Simulation summary

When ordered Sc0.5In0.5N (No. 166) is calculated with r²SCAN, the cell volume per atom is 12.0 Å³ per atom.
When ZrBeSi (No. 194) (-1.5% biaxial strain parallel to (10-10)) is calculated with CHGNet 0.3.0 (machine-learned potential) (remark: without LO-TO splitting), the maximum zone-center phonon frequency (no LO-TO splitting) is 522 cm-1.